DFT results

Formula; Space group; Functional; Remark; Result
Ir2TaGa; P4/mmm; r²SCAN; metallic, and in good metals electrons carry most of the heat; "PBEsol Wiedemann-Franz electronic thermal conductivity κel at 300 K 89 W/(m·K); ratio of bulk to shear moduli (K/G) 2.14; longitudinal wave velocity 5.00 km/s; vt 2.68 km/s; vm 3.00 km/s; TD 363 K; minimum lattice thermal conductivity 0.96 W/(m·K)"
Ca2PtIn3; P63/mmc; r²SCAN; -; bulk modulus 67 GPa